YAlO3 (yttrium orthoaluminate), (11-20)-oriented film, approximately 11 Å thick, indexed in the unit cell of the ordered structure / DFT (PBE) / ionization energy: 6.45 eV
(11-20) trigonal yttrium oxysulfide surface, film thickness 3.8 Å / DFT (PBEsol) / ionization energy: 4.99 eV
MgZn5S4Te2 (P3m1) / DFT (PBE) / formation energy: -0.71 eV/atom
(001) MnP-type nickel monosilicide surface (Pnma), film thickness 13.8 Å / DFT (PBE) / average DOS within approximately ±0.2 eV of the Fermi level: 0.402 states/eV per atom